Task: estimate the DFT-r2SCAN result for an In atom (bonded to 5 O; 3.93 Å from the defect) at interstitial H (charge -1; as H on metal; nearest metals Ga at 1.6 Å, In at 2.9 Å, Zn at 2.9 Å, In at 3.1 Å and Zn at 3.1 Å) in amorphous InGaZnO4 of low density (4.75 g/cm³) (remark: not checked against measurements; a learned potential made the glass; the structure isn't a minimum in HSE06; usually not the lowest form at this charge; includes a lasting rearrangement of the glass; without the cell's charged background, about 0.2 eV higher per unit of positive charge; with the core hole its sign may differ).
Answer: initial-state In 1s core-level shift (CLS) from the mean In binding energy in the defect-free film -0.45 eV and initial-state In 1s core-level binding energy shift relative to the same atom in the defect-free structure -0.01 eV

Task: estimate the DFT-r2SCAN result for an In atom (bonded to 4 O; 3.43 Å from the defect) at interstitial H (charge +1; as a hydroxyl; nearest metals In at 2.6 Å, In at 2.7 Å, In at 2.9 Å, In at 3.0 Å and In at 3.2 Å) in amorphous In-Zn-O with In:Zn = 5:1 (remark: not checked against measurements; a learned potential made the glass; without the cell's charged background, about 0.2 eV higher per unit of positive charge; with the core hole its sign may differ).
Answer: initial-state In 1s core-level shift (CLS) from the mean In binding energy in the defect-free film -0.08 eV and initial-state In 1s core-level binding energy shift relative to the same atom in the defect-free structure 0.09 eV

Task: estimate the DFT-r2SCAN result for an In atom (bonded to 5 O; 2.26 Å from the defect) at an O vacancy (charge +2; the missing O was bonded to 3 In; nearest metals In at 1.7 Å, In at 2.3 Å, In at 2.4 Å, In at 3.1 Å and In at 3.3 Å) in amorphous multicomponent oxide with In, Ga and Zn cations in a mole ratio of 10:1:1 (remark: not checked against measurements; a learned potential made the glass; includes a lasting rearrangement of the glass; without the cell's charged background, about 0.2 eV higher per unit of positive charge; with the core hole its sign may differ).
Answer: initial-state In 1s core-level shift (CLS) from the mean In binding energy in the defect-free film 0.01 eV and initial-state In 1s core-level binding energy shift relative to the same atom in the defect-free structure -0.02 eV

Q: What does DFT-r2SCAN give for an In atom (bonded to 6 O; 2.79 Å from the defect) at interstitial H (charge +1; as a hydroxyl; nearest metals In at 2.6 Å, In at 2.8 Å, Ga at 2.8 Å, In at 2.9 Å and Ga at 3.1 Å) in amorphous multicomponent oxide with In, Ga and Zn cations in a mole ratio of 2:1:1 (remark: not checked against measurements; a learned potential made the glass; without the cell's charged background, about 0.2 eV higher per unit of positive charge; with the core hole its sign may differ)?
A: The initial-state In 1s core-level shift (CLS) from the mean In binding energy in the defect-free film is 0.24 eV and the initial-state In 1s core-level binding energy shift relative to the same atom in the defect-free structure is 0.33 eV.

Task: estimate the DFT-r2SCAN result for an In atom (bonded to 6 O; 3.87 Å from the defect) at an O vacancy (charge 0; the missing O was bonded to 1 In and 3 Zn; nearest metals Zn at 1.5 Å, Zn at 1.7 Å, In at 1.9 Å, Zn at 2.5 Å and Zn at 3.6 Å) in amorphous In-Ga-Zn oxide (In:Ga:Zn = 1:1:4) (remark: not checked against measurements; a learned potential made the glass; with the core hole its sign may differ).
Answer: initial-state In 1s core-level shift (CLS) from the mean In binding energy in the defect-free film -0.33 eV and initial-state In 1s core-level binding energy shift relative to the same atom in the defect-free structure -0.04 eV

Q: What does DFT-r2SCAN give for an In atom (bonded to 6 O; 3.72 Å from the defect) at interstitial H (charge -1; as a hydroxyl; nearest metals Ga at 2.4 Å, Zn at 2.5 Å, Ga at 2.8 Å, Ga at 2.9 Å and In at 3.0 Å) in amorphous multicomponent oxide with In, Ga and Zn cations in a mole ratio of 4:2:3 (remark: not checked against measurements; a learned potential made the glass; it may ionize in a larger cell; metals trap two of the electrons, and in HSE06 such forms are almost never as stable as charge +1; includes a lasting rearrangement of the glass; without the cell's charged background, about 0.2 eV higher per unit of positive charge; with the core hole its sign may differ)?
A: The initial-state In 1s core-level shift (CLS) from the mean In binding energy in the defect-free film is -0.06 eV and the initial-state In 1s core-level binding energy shift relative to the same atom in the defect-free structure is -0.03 eV.

Q: What does DFT-r2SCAN give for an In atom (bonded to 6 O; 3.88 Å from the defect) at interstitial H (charge -1; as H on metal; nearest metals Ga at 1.6 Å, Zn at 2.1 Å, Ga at 2.6 Å, Zn at 2.7 Å and Ga at 3.1 Å) in amorphous In-Ga-Zn oxide (In:Ga:Zn = 1:1:2) (remark: not checked against measurements; a learned potential made the glass; usually not the lowest form at this charge; without the cell's charged background, about 0.2 eV higher per unit of positive charge; with the core hole its sign may differ)?
A: The initial-state In 1s core-level shift (CLS) from the mean In binding energy in the defect-free film is -0.56 eV and the initial-state In 1s core-level binding energy shift relative to the same atom in the defect-free structure is -0.19 eV.

Q: What does DFT-r2SCAN give for an In atom (bonded to 6 O; to 7 O without the defect; 3.95 Å from the defect) at interstitial H (charge +1; as a hydroxyl; nearest metals In at 2.5 Å, In at 2.7 Å, In at 2.7 Å, Ga at 2.8 Å and Ga at 2.9 Å) in amorphous In-Ga-O with In:Ga = 3:1 (remark: not checked against measurements; a learned potential made the glass; includes a lasting rearrangement of the glass; without the cell's charged background, about 0.2 eV higher per unit of positive charge; with the core hole its sign may differ)?
A: The initial-state In 1s core-level shift (CLS) from the mean In binding energy in the defect-free film is 0.15 eV and the initial-state In 1s core-level binding energy shift relative to the same atom in the defect-free structure is 0.01 eV.

Q: What does DFT-r2SCAN give for an In atom (bonded to 6 O; 3.92 Å from the defect) at an O vacancy (charge 0; the missing O was bonded to 1 In, 1 Ga and 1 Zn; nearest metals Ga at 1.4 Å, Zn at 2.0 Å, In at 2.0 Å, In at 3.3 Å and Zn at 3.4 Å) in amorphous multicomponent oxide with In, Ga and Zn cations in a mole ratio of 2:3:1 (remark: not checked against measurements; a learned potential made the glass; with the core hole its sign may differ)?
A: The initial-state In 1s core-level shift (CLS) from the mean In binding energy in the defect-free film is -0.29 eV and the initial-state In 1s core-level binding energy shift relative to the same atom in the defect-free structure is 0.40 eV.

Q: What does DFT-r2SCAN give for an In atom (bonded to 5 O; 2.42 Å from the defect) at an O vacancy (charge +2; the missing O was bonded to 3 In and 1 Zn; nearest metals In at 2.4 Å, In at 2.4 Å, In at 2.4 Å, Zn at 2.9 Å and In at 3.2 Å) in amorphous multicomponent oxide with In, Ga and Zn cations in a mole ratio of 3:1:2 (remark: not checked against measurements; a learned potential made the glass; without the cell's charged background, about 0.2 eV higher per unit of positive charge; with the core hole its sign may differ)?
A: The initial-state In 1s core-level shift (CLS) from the mean In binding energy in the defect-free film is 0.56 eV and the initial-state In 1s core-level binding energy shift relative to the same atom in the defect-free structure is 0.36 eV.

Task: estimate the DFT-r2SCAN result for an In atom (bonded to 6 O; 3.35 Å from the defect) at an O vacancy (charge +2; the missing O was bonded to 1 In, 1 Ga and 2 Zn; nearest metals Zn at 2.0 Å, Zn at 2.3 Å, In at 2.6 Å, Ga at 2.9 Å and Ga at 3.2 Å) in amorphous multicomponent oxide with In, Ga and Zn cations in a mole ratio of 5:1:3 (remark: not checked against measurements; a learned potential made the glass; includes a lasting rearrangement of the glass; without the cell's charged background, about 0.2 eV higher per unit of positive charge; with the core hole its sign may differ).
Answer: initial-state In 1s core-level shift (CLS) from the mean In binding energy in the defect-free film -0.18 eV and initial-state In 1s core-level binding energy shift relative to the same atom in the defect-free structure 0.13 eV

Q: What does DFT-r2SCAN give for an In atom (with a share of the trapped electrons; neighbours O at 2.05, 2.09, 2.15 and 2.23 Å; nearest metal In at 2.91 Å; 2.16 Å from the defect) at an O vacancy holding one H (charge -1; as H on metal; the missing O was bonded to 3 In and 1 Ga; nearest metals In at 1.7 Å, Ga at 2.2 Å, In at 2.2 Å, Ga at 2.5 Å and Ga at 3.5 Å) in amorphous In-Ga-O with In:Ga = 2:1 (remark: not checked against measurements; a learned potential made the glass; metals trap two of the electrons, and in HSE06 such forms are almost never as stable as charge +1; without the cell's charged background, about 0.2 eV higher per unit of positive charge; with the core hole its sign may differ)?
A: The initial-state In 1s core-level shift (CLS) from the mean In binding energy in the defect-free film is 0.06 eV and the initial-state In 1s core-level binding energy shift relative to the same atom in the defect-free structure is 0.73 eV.

Task: estimate the DFT-r2SCAN result for an In atom (bonded to 6 O; 3.75 Å from the defect) at an O vacancy holding two H (charge 0; as two H on metals; the missing O was bonded to 1 In and 3 Zn; nearest metals Zn at 1.9 Å, Zn at 2.1 Å, In at 2.1 Å, Zn at 2.8 Å and Zn at 3.3 Å) in amorphous multicomponent oxide with In, Ga and Zn cations in a mole ratio of 3:1:1 (remark: not checked against measurements; a learned potential made the glass; with the core hole its sign may differ).
Answer: initial-state In 1s core-level shift (CLS) from the mean In binding energy in the defect-free film -0.34 eV and initial-state In 1s core-level binding energy shift relative to the same atom in the defect-free structure -0.10 eV

Task: estimate the DFT-r2SCAN result for an In atom (bonded to 5 O; to 6 O without the defect; 2.40 Å from the defect) at an O vacancy holding two H (charge +2; as one H on metal and a hydroxyl; the missing O was bonded to 4 In; nearest metals In at 2.0 Å, In at 2.3 Å, In at 2.4 Å, In at 3.0 Å and In at 3.7 Å) in amorphous In2O3 (remark: not checked against measurements; a learned potential made the glass; without the cell's charged background, about 0.2 eV higher per unit of positive charge; with the core hole its sign may differ).
Answer: initial-state In 1s core-level shift (CLS) from the mean In binding energy in the defect-free film 0.16 eV and initial-state In 1s core-level binding energy shift relative to the same atom in the defect-free structure 0.14 eV